Calculated properties

Al2O3 in P21/m, monoclinic by DFT (r2SCAN) -> energy separation between the two highest valence bands 0.19 eV
LaZrIr2Al in I-4m2 by DFT (r2SCAN) -> shear modulus G 11.3 GPa, modulus of elasticity 32.9 GPa, Poisson's ratio (μ) 0.46, mass per unit volume 10.2 g cm⁻³, bulk modulus −V(∂P/∂V) 134 GPa, universal anisotropy index (5G_V/G_R + K_V/K_R − 6) 17